Simulation summary

r²SCAN predicts that Nb2C (space group Pbcn, #60) has a volume-normalized absorption cross section of a small nanosphere in water (400–700 nm) of 12 μm²/μm³ and a volume-normalized absorption cross section of a small nanosphere in water (700–1350 nm) of 4.4 μm²/μm³.
r²SCAN gives Cu2Si2As3P (space group C2, #5) a volume-normalized absorption cross section of a small nanosphere in water (400–700 nm) of 12 μm²/μm³ and a volume-normalized absorption cross section of a small nanosphere in water (700–1350 nm) of 15 μm²/μm³.
r²SCAN predicts that ScZr2Al2 (space group P4/mbm, #127) has a volume-normalized absorption cross section of a small nanosphere in water (400–700 nm) of 19 μm²/μm³ and a volume-normalized absorption cross section of a small nanosphere in water (700–1350 nm) of 7.0 μm²/μm³.
r²SCAN gives MgZrRh2 (space group P4/mmm, #123) a volume-normalized absorption cross section of a small nanosphere in water (400–700 nm) of 17 μm²/μm³ and a volume-normalized absorption cross section of a small nanosphere in water (700–1350 nm) of 4.7 μm²/μm³.